- LaSnSbSe6 (P312): r2SCAN volume 29.4 Å³/atom
- InAlPAs (Cc): WC volume 24.0 Å³/atom
- LaPtBN (P4/nmm): MACE-MPA-0 (machine-learned potential) volume 14.7 Å³/atom
- ordered GaAs0.2Sb0.8 (Imm2): PBEsol volume 27.3 Å³/atom
- zirconium tantalum tin selenide (ZrTaSnSe6) (P3m1): vdW-DF-cx volume 23.8 Å³/atom
- TaRu3Al2 (Cmmm): PET-OMat-S (machine-learned potential) volume 14.4 Å³/atom
- LiAg2SbS4 (I-4), +1% [110] uniaxial strain: HSE06 volume 23.6 Å³/atom
- TaOsFeZn intermetallic (Imm2): HISS (remark: doubtful) volume 14.7 Å³/atom
- HfZrS3Te (P3m1), +1.5% biaxial strain in the (0001) plane: rVV10 volume 25.4 Å³/atom
- In2AgZn intermetallic (Pm): HSE06 volume 21.3 Å³/atom
- HfScAg8 intermetallic (P4/m): optB88-vdW volume 17.9 Å³/atom
- Rb2KInI3Br (Pm): r2SCAN volume 45.1 Å³/atom
- CIN (R3m), 2 GPa: vdW-DF2 volume 23.7 Å³/atom
- ordered CdSe0.6Te0.4 (Imm2): PET-OMAD-S+D3(BJ) (machine-learned potential) volume 29.4 Å³/atom
- MgIr3 intermetallic (Imm2): r2SCAN volume 14.4 Å³/atom
- rhodium gallium sulfide (RhGaS) (Pmn21), -2% [010] uniaxial strain: HISS volume 15.9 Å³/atom